DFT results

compound & system & method & remark & result \\
\hline
shorted metal-ferroelectric-metal structure of Pca2_1 Hf0.5Zr0.5O2(001) with Ti-terminated TiN(111) as top and bottom electrodes & 8 cation planes thick, ordered alloy, at +2% biaxial strain, rock-salt TiN strained to fit the film, abrupt single-domain model, polarization counted from cubic fluorite & PBEsol on r²SCAN+rVV10 geometries & the same calculation in r2SCAN+rVV10 missed its lab check; a band edge is near the Fermi level in r2SCAN+rVV10, so carriers may spill into the film; includes any change in the interface's bonding & ferroelectric modulation of the electron barrier height (polarisation away from minus towards the electrode) 0.38 eV \\
short-circuited Ag(111)/Hf0.5Zr0.5O2(111)/Ag(111) capacitor with the film in the ferroelectric Pca2_1 phase & film thickness 6 cation planes, chemically ordered alloy, face-centered cubic silver strained in-plane to match the film, atomically sharp interfaces, single-domain state, P measured from cubic fluorite & RPBE on r²SCAN+rVV10 geometries & the same calculation in r2SCAN+rVV10 missed its lab check; the electrode is strained by up to 6.6%; an electrode reconstructed; includes any change in the interface's bonding & ferroelectric modulation of the electron barrier height (polarisation away from minus towards the electrode) 0.64 eV \\
shorted capacitor of wurtzite Al0.67Sc0.33N (0001) on Ti-ended TiN(111) and under Ru(0001) & 8 cation planes thick, ordered alloy with zigzag chains of the rarer cation, rock-salt TiN and hcp Ru strained to fit the film, abrupt single-domain model, at the bottom electrode & r²SCAN+rVV10 & this method missed its lab check; the bottom electrode is strained by up to 5.6%; includes any change in the interface's bonding & ferroelectric modulation of the electron barrier height (polarisation away from minus towards the electrode) -1.04 eV; thick-film-scaled ΔΦB for electrons (P away from electrode − P toward electrode) -0.99 eV; eff. screening length -0.041 Å \\
(001)-oriented polar orthorhombic Hf0.5Zr0.5O2 (space group Pca2_1) between short-circuited (110)-oriented tungsten electrodes & 8 cation planes thick, ordered alloy, bcc W strained to fit the film, abrupt single-domain model, polarization counted from cubic fluorite, with Al in place of all the outermost cations and 1/2 O removed for each outermost cation at its top interface, at the bottom electrode & PBEsol with a finer k-mesh on r²SCAN+rVV10 geometries & the same calculation in r2SCAN+rVV10 missed its lab check; includes any change in the interface's bonding & ferroelectric modulation of the electron barrier height (polarisation away from minus towards the electrode) -0.33 eV \\
wurtzite-phase Al0.67Sc0.33N(0001) layer between two aluminum (111) contacts held at the same potential & single-domain ordered-alloy slab with 8 cation planes, minority cations forming zigzag chains, fcc aluminum strained to fit the slab, atomically abrupt interfaces & TASK on r²SCAN+rVV10 geometries & the same calculation in r2SCAN+rVV10 missed its lab check; an electrode reconstructed; includes any change in the interface's bonding & ferroelectric modulation of the electron barrier height (polarisation away from minus towards the electrode) -0.20 eV \\
NiSi2/AlN/NiSi2 stack in short circuit ((0001)-oriented wurtzite film, Si-terminated (111) electrodes) & 8-cation-layer film, CaF2-type NiSi2 strained to the film lattice, abrupt monodomain model & RPBE on r²SCAN+rVV10 geometries & the same calculation in r2SCAN+rVV10 missed its lab check; the electrode is strained by up to 5.8%; an electrode reconstructed; includes any change in the interface's bonding & ferroelectric modulation of the electron barrier height (polarisation away from minus towards the electrode) -0.94 eV \\
(001)-oriented polar orthorhombic Hf0.5Zr0.5O2 (space group Pca2_1) between short-circuited (110)-oriented molybdenum electrodes & 8 cation planes thick, ordered alloy, bcc Mo strained to fit the film, abrupt single-domain model, polarization counted from cubic fluorite, with 1/2 O added and 1/2 H added for each outermost cation at its top interface, at the bottom electrode & LDA on r²SCAN+rVV10 geometries & the same calculation in r2SCAN+rVV10 missed its lab check; includes any change in the interface's bonding & ferroelectric modulation of the electron barrier height (polarisation away from minus towards the electrode) 0.18 eV \\
wurtzite-phase AlN(0001) layer between two silver (110) contacts held at the same potential & tFE = 8 cation layers, Ag (FCC) strained to match the FE, single domain, abrupt metal/FE interfaces & PBEsol with a finer k-mesh on r²SCAN+rVV10 geometries & the same calculation in r2SCAN+rVV10 missed its lab check; the electrode is strained by up to 7.0%; an electrode reconstructed; includes any change in the interface's bonding & ferroelectric modulation of the electron barrier height (polarisation away from minus towards the electrode) 1.29 eV \\
wurtzite-phase Al0.67Sc0.33N(0001) layer between two tungsten (110) contacts held at the same potential & single-domain ordered alloy film of 6 cation planes, less abundant cation in zigzag chains, atomically sharp contacts to bcc tungsten strained to the film & PBEsol on r²SCAN+rVV10 geometries & the same calculation in r2SCAN+rVV10 missed its lab check; the film is so thin that its interfaces distort its middle; includes any change in the interface's bonding & ferroelectric modulation of the electron barrier height (polarisation away from minus towards the electrode) -0.57 eV \\
short-circuited Pt/PbTiO3/Pt heterostructure (tetragonal P4mm film, all layers (001)-oriented) & 17 cation planes thick, ending in TiO2, fcc Pt strained to fit the film, abrupt single-domain model, with Hf in place of all the outermost cations at its top interface, at the bottom electrode & r²SCAN+rVV10 & this method missed its lab check; includes any change in the interface's bonding & ferroelectric modulation of the electron barrier height (polarisation away from minus towards the electrode) 0.58 eV; thick-film-scaled ΔΦB for electrons (P away from electrode − P toward electrode) 0.55 eV; eff. screening length 0.027 Å \\
a shorted capacitor of wurtzite Al0.75Sc0.25N (0001) between Ta-ended TaC(111) electrodes & 8 cation planes thick, ordered alloy with zigzag chains of the rarer cation, rock-salt TaC strained to fit the film, abrupt single-domain model & r²SCAN+rVV10 & this method missed its lab check; includes any change in the interface's bonding & ferroelectric modulation of the electron barrier height (polarisation away from minus towards the electrode) 0.92 eV; thick-film-scaled ΔΦB for electrons (P away from electrode − P toward electrode) 0.97 eV; eff. screening length 0.037 Å \\
(001)-oriented polar orthorhombic HfO2 (space group Pca2_1) between short-circuited (111)-oriented aluminum electrodes & 8 cation layers thick, fcc Al strained to match the film, abrupt interfaces, single domain, polarization referenced to cubic fluorite & PBEsol with a finer k-mesh on r²SCAN+rVV10 geometries & the same calculation in r2SCAN+rVV10 missed its lab check; the electrode is strained by up to 7.3%; includes any change in the interface's bonding & ferroelectric modulation of the electron barrier height (polarisation away from minus towards the electrode) -0.04 eV \\
a shorted capacitor of polar (Pca21) ZrO2 (111) between Ti(0001) electrodes & 6 cation planes thick, hcp Ti strained to fit the film, single domain, polarization counted from cubic fluorite & PBEsol on r²SCAN+rVV10 geometries & the same calculation in r2SCAN+rVV10 missed its lab check; the electrode is strained by up to 7.4%; an electrode reconstructed; an interface reacted; includes any change in the interface's bonding & ferroelectric modulation of the electron barrier height (polarisation away from minus towards the electrode) -0.08 eV \\
wurtzite-phase ZnO(0001) layer between two rhodium (111) contacts held at the same potential & tFE = 8 cation layers, Rh (FCC) strained to match the FE, single domain, abrupt metal/FE interfaces & PBEsol with a finer k-mesh on r²SCAN+rVV10 geometries & the same calculation in r2SCAN+rVV10 missed its lab check; carriers spilled into the film in r2SCAN+rVV10, so barriers and fields reflect a pinned band edge, not the interface; includes any change in the interface's bonding & ferroelectric modulation of the electron barrier height (polarisation away from minus towards the electrode) -0.63 eV \\
capacitor stack at 0 V (film: wurtzite Al0.67Sc0.33N (0001), both electrodes: Zr (0001)) & monodomain film with 8 cation planes, chemically ordered with the minority cation in zigzag chains, lattice mismatch taken up by straining the hcp Zr & r²SCAN+rVV10 & this method missed its lab check; an interface reacted; includes any change in the interface's bonding & ferroelectric modulation of the electron barrier height (polarisation away from minus towards the electrode) -0.03 eV; thick-film-scaled ΔΦB for electrons (P away from electrode − P toward electrode) -0.03 eV; eff. screening length -0.001 Å \\
a shorted capacitor of tetragonal (P4mm) PbTiO3 (001) between RuO2-ended SrRuO3(001) electrodes & 17 cation planes thick, ending in PbO, cubic perovskite SrRuO3 strained to fit the film, abrupt single-domain model & TASK on r²SCAN+rVV10 geometries & the same calculation in r2SCAN+rVV10 missed its lab check; a band edge is near the Fermi level in r2SCAN+rVV10, so carriers may spill into the film; includes any change in the interface's bonding & ferroelectric modulation of the electron barrier height (polarisation away from minus towards the electrode) 1.50 eV \\
MFM capacitor of o-phase (Pca21) Hf0.5Zr0.5O2 (001) with its NbN(001) top and bottom electrodes shorted & thickness: 8 cation planes, alloy: ordered, electrodes: NbN (B1) strained to the film, model: abrupt single-domain, P reference: cubic fluorite & PBEsol on r²SCAN+rVV10 geometries & the same calculation in r2SCAN+rVV10 missed its lab check; the electrode is strained by up to 6.6%; includes any change in the interface's bonding & ferroelectric modulation of the electron barrier height (polarisation away from minus towards the electrode) 0.73 eV \\
shorted BaTiO3 FeCAP (P4mm phase, (001) orientation) with RuO2-terminated SrRuO3(001) on both sides & 17 cation layers, BaO-terminated, -2% biaxial strain, cubic perovskite SrRuO3 strained to match the film, abrupt interfaces, single domain & PBEsol on r²SCAN+rVV10 geometries & the same calculation in r2SCAN+rVV10 missed its lab check; sensitive to spin; carriers spilled into the film in r2SCAN+rVV10, so barriers and fields reflect a pinned band edge, not the interface; includes any change in the interface's bonding & ferroelectric modulation of the electron barrier height (polarisation away from minus towards the electrode) 1.16 eV \\
capacitor stack at 0 V (film: wurtzite Al0.67Sc0.33N (0001), both electrodes: Ti (0001)) & monodomain film with 8 cation planes, chemically ordered with the minority cation in zigzag chains, lattice mismatch taken up by straining the hcp Ti & PBEsol with a finer k-mesh on r²SCAN+rVV10 geometries & the same calculation in r2SCAN+rVV10 missed its lab check; an electrode reconstructed; an interface reacted; includes any change in the interface's bonding & ferroelectric modulation of the electron barrier height (polarisation away from minus towards the electrode) -0.23 eV \\
(111)-oriented polar orthorhombic Hf0.5Zr0.5O2 (space group Pca2_1) between short-circuited (0001)-oriented ruthenium electrodes & 6 cation planes thick, ordered alloy, hcp Ru strained to fit the film, abrupt single-domain model, polarization counted from cubic fluorite, with 1/2 F added for each outermost cation at its top interface, at the bottom electrode & PBEsol on r²SCAN+rVV10 geometries & the same calculation in r2SCAN+rVV10 missed its lab check; includes any change in the interface's bonding & ferroelectric modulation of the electron barrier height (polarisation away from minus towards the electrode) -0.16 eV \\
a shorted capacitor of tetragonal (P4mm) PbTiO3 (001) between V(001) electrodes & 17 cation planes thick, ending in PbO, bcc V strained to fit the film, abrupt single-domain model & r²SCAN+rVV10 & this method missed its lab check; the electrode is strained by up to 7.9%; carriers spilled into the film in r2SCAN+rVV10, so barriers and fields reflect a pinned band edge, not the interface; includes any change in the interface's bonding & ferroelectric modulation of the electron barrier height (polarisation away from minus towards the electrode) -0.10 eV; thick-film-scaled ΔΦB for electrons (P away from electrode − P toward electrode) -0.09 eV; eff. screening length -0.004 Å \\
TiC/GaN/TiC stack in short circuit ((0001)-oriented wurtzite film, C-terminated (111) electrodes) & t = 8 cation layers, B1 TiC strain-matched to the film, single-domain state & LDA on r²SCAN+rVV10 geometries & the same calculation in r2SCAN+rVV10 missed its lab check; an interface reacted; a band edge is near the Fermi level in r2SCAN+rVV10, so carriers may spill into the film; includes any change in the interface's bonding & ferroelectric modulation of the electron barrier height (polarisation away from minus towards the electrode) -1.49 eV \\
short-circuited Ag/BaTiO3/Ag heterostructure (tetragonal P4mm film, all layers (001)-oriented) & 17 cation planes thick, ending in TiO2, fcc Ag strained to fit the film, abrupt single-domain model & LDA on r²SCAN+rVV10 geometries & the same calculation in r2SCAN+rVV10 missed its lab check; sensitive to the k-mesh; sensitive to spin; carriers spilled into the film in r2SCAN+rVV10, so barriers and fields reflect a pinned band edge, not the interface; includes any change in the interface's bonding & ferroelectric modulation of the electron barrier height (polarisation away from minus towards the electrode) 0.06 eV \\
VN/AlN/VN stack in short circuit ((0001)-oriented wurtzite film, V-terminated (111) electrodes) & single-domain film of 8 cation layers, sharp interfaces, rocksalt VN electrodes strained to the film lattice & RPBE on r²SCAN+rVV10 geometries & the same calculation in r2SCAN+rVV10 missed its lab check; the electrode is strained by up to 5.6%; an electrode reconstructed; includes any change in the interface's bonding & ferroelectric modulation of the electron barrier height (polarisation away from minus towards the electrode) -1.26 eV \\